Calculations on an ordered monolayer of the phosphonic acid C7H9O3P (R-PO(OH)2 → RPO3H* + ½ H2, R = benzyl) on (0001) face of bare ruthenium (packing density 4.54 molecules/nm², 2 per supercell) with optB88-vdW on rev-vdW-DF2 geometries (remark: not checked against measurements; noisy by about 0.05 eV) yield a φ (uncoated substrate) of 5.32 eV.
With r2SCAN+rVV10 on rev-vdW-DF2 geometries, we obtain for an ordered monolayer of the sulfonic acid C12H26O3S (R-SO3H → RSO3* + ½ H2, R = dodecyl) on (111) face of bare platinum (packing density 4.28 molecules/nm², 2 per supercell) (remark: not checked against measurements) a φ (uncoated substrate) of 5.84 eV.
With r2SCAN+rVV10 on rev-vdW-DF2 geometries, we obtain for an ordered monolayer of the phosphonic acid C6H7O3P (R-PO(OH)2 → RPO3H* + ½ H2, R = phenyl) on pristine RuAl(110) (packing density 3.19 molecules/nm², 2 per supercell) (remark: not checked against measurements; r2SCAN+rVV10's magnetism here may be an artefact) a φ (uncoated substrate) of 4.81 eV.
Calculations on an ordered monolayer of the carboxylic acid C9H18O2 (R-COOH → RCOO* + ½ H2, R = octyl) on (111) face of bare nickel (packing density 4.81 molecules/nm², 1 per supercell) with optB88-vdW on rev-vdW-DF2 geometries (remark: not checked against measurements; noisy by about 0.05 eV) yield a φ (uncoated substrate) of 5.38 eV.
With BEEF-vdW on rev-vdW-DF2 geometries, we obtain for an ordered monolayer of the thiol C6HF5S (R-SH → RS* + ½ H2, R = pentafluorophenyl) on (111) face of bare silver (packing density 3.47 molecules/nm², 2 per supercell) (remark: not checked against measurements) a φ (uncoated substrate) of 4.65 eV.
With optB88-vdW on rev-vdW-DF2 geometries, we obtain for an ordered monolayer of the phosphonic acid C11H25O4P (R-PO(OH)2 → RPO3H* + ½ H2, R = 11-hydroxyundecyl) on (111) face of bare aluminum (packing density 4.15 molecules/nm², 2 per supercell) (remark: not checked against measurements; noisy by about 0.05 eV) a φ (uncoated substrate) of 4.21 eV.
Calculations on an ordered monolayer of the carboxylic acid C13H23F3O2 (R-COOH → RCOO* + ½ H2, R = 12,12,12-trifluorododecyl) on bare Cu(100) (3.94 molecules per nm², 1 per cell) with optB88-vdW on rev-vdW-DF2 geometries (remark: not checked against measurements; noisy by about 0.05 eV) yield a φ (uncoated substrate) of 4.84 eV.